With optB86b-vdW, we obtain for AuPS2 (Pm) (+2% biaxial strain in the (100) plane) an energy difference ΔE with respect to the unstrained lattice of 5.875 meV per atom and a mean in-plane normal stress in the tension-positive convention of 2.161 GPa. Calculations on Pd2B (C2/m) with AM05 (remark: doubtful: it includes the strain energy of another functional's geometry) yield an enthalpy of formation of -0.23 eV per atom. With SOGGA11, we obtain for InClBr2 (P1) (remark: doubtful: it includes the strain energy of another functional's geometry) an enthalpy of formation of -0.81 eV per atom. With r2SCAN+D3(BJ)-ATM, we obtain for Nb3Ag2 (Fmmm) a volume of 17.5 A^3/atom. Calculations on Ta6MoW3 (Amm2) with r2SCAN yield a volume of 17.0 A^3/atom. With r2SCAN, we obtain for TaNb2Au6Ga3 (Cmmm) a volume of 17.1 A^3/atom. With r2SCAN, we obtain for CuAu2AsS4 (I-42m) (in the CuAu2AsSe4 lattice) a lowest optical-branch frequency at the BZ center (negative for an imaginary mode) of -83.54 cm⁻¹. Calculations on CdHgZn2Se4 (P-42m) with GW (G0W0@PBEsol) yield a calculated minimum direct band gap of 0.969 eV. Calculations on BaSrHf2O6 (R3) ([0001], [11-20] shear strain component = +2.25%) with GLLB-SC yield a calculated band gap of 8.10 eV. Calculations on V2CSn (R-3m) with PBEsol yield a lowest optical-branch frequency at the BZ center (negative for an imaginary mode) of 95.04 cm⁻¹, a phonon contribution to the basal-plane electrical resistivity at 300 K of 28.05 μΩ-cm, a phonon contribution to the c-axis resistivity at 300 K of 41.47 μΩ-cm, a λ of 0.721 and an average distance an electron travels between collisions at 300 K of 2.887 nm. With PBEsol, we obtain for In2GaAl2N5 (I-4m2) an average electron effective mass of 0.14 m₀. With MS0, we obtain for Ca2AgCd (P4/mmm) (on the lattice of Ca2AgIn) a N(E) within ~0.2 eV of EF of 0.734 states/eV per atom and a Fermi velocity averaged over the Fermi surface of 5.706 10⁵ m/s. Calculations on ZnMoN2 (P63mc) with PBEsol yield a length of lattice vector a of 2.897 Å, a lattice parameter c of 11.39 Å, a volumetric mass density of 7.592 g/cm^3 and a mean NN distance of 1.981 Å. With r2SCAN+SOC, we obtain for LaIn2BiS4 (P2/m) an enthalpy of formation of -0.98 eV per atom. With PBEsol, we obtain for NaGaO2 (R-3m) (remark: doubtful) a lattice parameter c of 18.70 Å. Calculations on Na2LaBiTeS3 (Pm) (-0.5% uniaxial strain along [001]) with r2SCAN0 yield a calculated band gap of 3.25 eV. With PBEsol, we obtain for Ti4RuCu (P4/mmm) an enthalpy of formation of -0.30 eV per atom. Calculations on Sr2Ta2O7 (Cmcm) (external pressure of 15 GPa) with PBEsol (remark: without LO-TO splitting) yield an ω_max(Γ) of 954 cm⁻¹. With SOGGA, we obtain for CaCd3ZnTe5 (R3m) a calculated band gap of 0.87 eV. With HSE06, we obtain for Ga4AlN3As2 (Imm2) a calculated band gap of 0.00 eV. Calculations on Sc2SSe2 (Immm) (ε_biax = -1.5% in the (001) plane) with r2SCAN yield a length of lattice vector a of 3.681 Å, a cell parameter along the b axis of 5.322 Å, a lattice parameter c of 11.64 Å, a volumetric mass density of 4.076 g/cm^3, a mean NN distance of 2.622 Å and a minimum distance from S to its nearest neighbors of 2.588 Å. With r2SCAN, we obtain for Ba3SrSi2S8 (C2) a volumetric mass density of 3.468 g/cm^3, a mean NN distance of 2.380 Å, a length of lattice vector a of 10.48 Å, a cell parameter along the b axis of 7.484 Å, a lattice parameter c of 9.918 Å and a β (conventional cell) of 91.21 °. With SG4, we obtain for In4As2PSb (I-4) a volume of 28.9 A^3/atom. Calculations on CdZn2STe2 (I-4m2) (-3% uniaxial strain along [001]) with MACE-MPA-0 (machine-learned potential) yield an energy difference ΔE with respect to the unstrained lattice of 2.383 meV per atom and a σ_uniaxial (tensile > 0) of -0.839 GPa. With PBEsol, we obtain for MgZnO2 (R3m) (-4.5% uniaxial deformation along [11-20]) a volume of 11.7 A^3/atom. Calculations on MgCd3Se2Te2 (Amm2) with r2SCAN+D4 yield a volume of 31.0 A^3/atom. Calculations on In3B2NAs4 (R3m) with r2SCAN (remark: without LO-TO splitting) yield an ω_max(Γ) of 632 cm⁻¹. Calculations on Sn4SSeTe2 (R3m) (+3.6% equibiaxial strain in (11-20), other strain components zero) with PBEsol (remark: doubtful: the cells may differ in a second way, such as a distortion that only some of them made, so their differences needn't come from the stated change) yield an energy difference ΔE with respect to the unstrained lattice of 18.46 meV per atom. Calculations on Sc6Se3TeO2 (C2/m) with SevenNet-l3i5 (machine-learned potential) yield a bulk modulus K of 105 GPa. With PET-OMat-S (machine-learned potential), we obtain for Sc3FeO (Pm-3m) (ε_biax = -0.5% in the (111) plane) an energy difference ΔE with respect to the unstrained lattice of 0.571 meV per atom and a mean in-plane normal stress in the tension-positive convention of -1.077 GPa. With LDA, we obtain for AgHg2GaSe2S2 (Fmm2) a volume of 24.2 A^3/atom. With PBEsol, we obtain for Y3Cu2Ag (P4/mmm) a calculated band gap of 0.00 eV.